Simulation summary

Compound, Symmetry, System, Method, q_Bader(O) for one atom 2.7 Å from the defect center [e], q_Bader(O) for one atom 3.0 Å from the defect center [e], q_Bader(O) for one atom 3.1 Å from the defect center [e], q_Bader(O) for one atom 3.2 Å from the defect center [e], q_Bader(Al) for one atom 3.3 Å from the defect center [e], q_Bader(O) for one atom 3.6 Å from the defect center [e]
alpha-Al2O3, R-3c, "C on O's site next to Ga on Al's site, charge -2", r2SCAN, -1.69, -1.59, -1.66, -1.61, 2.50, -1.59